Simulation summary

Ni₂CoCuSn₄ (space group P3̄m1, #164); SevenNet-l3i5 (machine-learned potential); second-order elastic constant C44: 48.19 GPa; Voigt-Reuss-Hill Poisson ratio ν_VRH: 0.412; polycrystalline longitudinal sound velocity: 3.957 km s⁻¹; shear sound speed (polycrystalline): 1.533 km s⁻¹; Debye temperature from elastic wave velocities: 198.5 K
In₂Al₃BN₆ (space group R3, #146); PET-OMat-S (machine-learned potential); second-order elastic constant C44: 53.75 GPa; Voigt-Reuss-Hill Poisson ratio ν_VRH: 0.274; polycrystalline longitudinal sound velocity: 7.333 km s⁻¹; shear sound speed (polycrystalline): 4.090 km s⁻¹; Debye temperature from elastic wave velocities: 594.0 K
MnAl₂B₂ (space group P4/mbm, #127); SevenNet-0 (machine-learned potential); second-order elastic constant C44: 53.04 GPa; Voigt-Reuss-Hill Poisson ratio ν_VRH: 0.337; polycrystalline longitudinal sound velocity: 8.195 km s⁻¹; shear sound speed (polycrystalline): 4.064 km s⁻¹; Debye temperature from elastic wave velocities: 636.9 K
UCo₅Si₃ (space group P4/mmm, #123); PET-OMat-S (machine-learned potential); second-order elastic constant C44: 112.4 GPa; Voigt-Reuss-Hill Poisson ratio ν_VRH: 0.282; polycrystalline longitudinal sound velocity: 5.534 km s⁻¹; shear sound speed (polycrystalline): 3.047 km s⁻¹; Debye temperature from elastic wave velocities: 431.8 K